Calculated properties

gas-phase silylation TiCpCl3 + Si2H6 → Ti(SiH3)CpCl2 + SiH3Cl by PW6B95-D3(BJ)//ωB97X-D3(BJ) (remark: not checked against measurements) -> ΔH‡ (298 K, singlet path, vs. separated reactants) 168.8 kJ/mol
amorphous In-Ga mixed oxide with a molar In-to-Ga ratio of 3:1, In atom (bonded to 6 O; 3.91 Å from the defect) at interstitial H (charge +1; as a hydroxyl; nearest metals In at 2.7 Å, In at 2.8 Å, In at 2.8 Å, Ga at 3.0 Å and In at 3.2 Å) by r2SCAN meta-GGA (remark: not checked against measurements; a learned potential made the glass; includes a lasting rearrangement of the glass; without the cell's charged background, about 0.2 eV higher per unit of positive charge; with the core hole its sign may differ) -> In 1s BE shift (initial state only) vs. mean In BE of the defect-free film 0.41 eV, initial-state In 1s core-level shift (CLS) from the same atom's binding energy in the pristine structure -0.03 eV
monoclinic HfO2 (P21/c), As on O's site, charge +2, spin 1/2, on the O site with 3 Hf at a mean 2.08 Å, about C1 symmetry, nucleus: Hf with 6 O at 2.02 to 2.29 Å and 1 As at 2.83 Å, 2.83 Å from the atom with the most spin by HSE06 hybrid DFT (remark: this charge is never the stable one) -> spin density integrated over the atom's Voronoi cell 0.096 electrons, N_s↑ − N_s↓ in the atom's PAW sphere 0.002 electrons, atomic p spin population ρ_p (PAW sphere) 0.005 electrons, d-orbital spin population in the atom's PAW sphere 0.050 electrons
cubic O₃Y₂, N interstitial defect (Nᵢ) by DD-RSH-CAM (remark: a lower state may be missing; the host's gap may be too wide; this method missed its lab check) -> trap level E_t − E_v (3+/2+) 1.71 eV, trap depth E_c − E_t (3+/2+) 5.38 eV, trap level E_t − E_v (0/−) 4.21 eV, trap depth E_c − E_t (0/−) 2.87 eV
F atom adsorbed on the surface of a freestanding 1T-PtS₂ monolayer by dielectric-dependent range-separated hybrid r²SCAN (remark: such values missed their lab check) -> trap level E_t − E_v (+/0) 1.46 eV, trap depth E_c − E_t (+/0) 1.70 eV, CTL (+1/0) w.r.t. vacuum -5.81 eV, trap level E_t − E_v (0/−) 2.18 eV, trap depth E_c − E_t (0/−) 0.98 eV, CTL (0/-1) w.r.t. vacuum -5.09 eV
CCCC* dissociation to 2 C2* on the Si termination of Mo₃Si(110) by r²SCAN+rVV10//rev-vdW-DF2 (remark: not checked against measurements) -> reaction energy for separately adsorbed reactants and products -0.14 eV
cleavage of the Ge–Ge bond in Ge(GeH₃)₂F-GeH₃ (Ge cluster model) by F⁻ in aqueous solution, 3 extra explicit H2O, [etchant] = 1 M, associative pathway by ωB97M-V/C-PCM//B3LYP-D4 (remark: this method missed its lab check; the vibrations don't confirm a saddle) -> Gibbs energy of the second transition state relative to the separated reactants (Ge-O forms and Ge-Ge breaks, 25 °C) 107.4 kJ/mol
amorphous Ga-Zn oxide (Ga:Zn = 2:1), O atom (bonded to 1 Ga and 3 Zn; 3.73 Å from the defect) at interstitial H (charge +1; as a hydroxyl; nearest metals Ga at 2.4 Å, Zn at 2.5 Å, Zn at 2.5 Å, Ga at 2.7 Å and Ga at 2.8 Å) by r2SCAN meta-GGA (remark: such values missed their lab check; a learned potential made the glass) -> oxygen-17 quadrupolar coupling C_Q 2.54 MHz, quadrupolar asymmetry 0.83
an isolated pair of neutral Ar and Pb atoms, lowest electronic state found, the interaction energy over the bare nuclei's repulsion by scalar-relativistic r²SCAN (remark: not checked against measurements; lacks spin-orbit coupling, which matters here) -> Coulomb screening factor for atoms 2.8 Å apart 7.94e-06, Coulomb screening factor for atoms 3 Å apart -4.97e-06
reaction SiN(CH3)2* → N(CH3)2* + Si* on Si-terminated IrSi(011) (axes b < a < c) by r²SCAN+rVV10//rev-vdW-DF2 (remark: the same calculation in rev-vdW-DF2 missed its lab check) -> energy barrier for the surface reaction from the adsorbed initial state 0.23 eV
gas-phase reaction Ir(hfac)3 → Ir(hfac)2 + hfac, hfac: hexafluoroacetylacetonato by a collision-limit estimate on PBE0-D3(BJ) (remark: not checked against measurements) -> log10 of the upper limit to the high-pressure-limit rate constant (s⁻¹) at 200 °C -14.0, log10 of the upper limit to the high-pressure-limit rate constant (s⁻¹) at 300 °C -7.6, log10 of the upper limit to the high-pressure-limit rate constant (s⁻¹) at 400 °C -3.2
Sb_2 cluster on monolayer MoS₂, non-reacted adsorption configuration by r²SCAN+rVV10 (remark: this method missed its lab check) -> energy of the heaped or upright form less the flat-lying form 0.06 eV
the gas-phase reaction BH2N(CH3)2 → BH2NCH3 + CH3 by CCSD(T)//PBE0-D3(BJ) (remark: not checked against measurements) -> 298 K enthalpy of reaction 376.7 kJ/mol
gas-phase reaction YBr → Y + Br by PBE0-D3(BJ) -> length of the Y-Br bond to the dissociating ligand before dissociation 2.537 Å, total Wiberg-Mayer bond order to the dissociating ligand 1.16, relaxed force constant of the bond that breaks 173 N/m, net Bader charge on the leaving group in the reactant -0.71 e, electronic dissociation energy to frozen fragments 453 kJ/mol
bare Ru(0001), tetrakis(dimethylamido)hafnium adsorbed on a full inhibitor layer of methanethiol (bound by MeSH → CH3S* + ½ H2; 6.3 per nm²), 1.57 nm² cell by r²SCAN+rVV10 (remark: not checked against measurements) -> molecular adsorption energy (negative if bound) -0.73 eV
hydroxylated α-quartz SiO₂(0001) (9.7 geminal silanols/nm²), etch step (*O)Si(OH)3 + H2O(g) + H2O(g) → *OH + H2O(g) + Si(OH)4(g) (H2O breaking the last Si-O back bond, with a second H2O as the proton's relay; once the site has reacted with 1 H2O), periodic slab with a lateral area of 1.44 nm² by RPBE//r²SCAN+rVV10 (remark: not checked against measurements) -> co-adsorption energy of the two reactant molecules (negative if bound) -0.47 eV, energy of the separated products relative to the separated reactants 0.23 eV, rxn energy (sep. reactants → sep. products, best site found) -0.14 eV, energy of the adsorbed products relative to the separated reactants -0.50 eV